Calculated properties

formula  space group  system  theory  specific surface energy [J m⁻²]
ZnAlAsS  R3m  (01-18) surface  r2SCAN meta-GGA  0.71
W2B3  R-3m  (10-17) surface  r2SCAN+rVV10  3.95
orthorhombic RbKPdP₂ (110) surface  Cmcm  -  r2SCAN+rVV10  0.36
hexagonal CoIrAl₆ (112̄0) surface  P6̄m2  spin-paired calculation  r2SCAN meta-GGA  1.40
orthorhombic TaW₂B (131) surface  Cmcm  -  r2SCAN meta-GGA  3.65
trigonal Lu₃B₃N (0001) surface  P3̄m1  -  r2SCAN meta-GGA  1.39
monoclinic Sc₂OSe₂ (101) surface  C2/m  -  r2SCAN+rVV10  0.60
cubic Cs₂PaUO₆ (110) surface  Fm3̄m  -  r2SCAN meta-GGA  0.81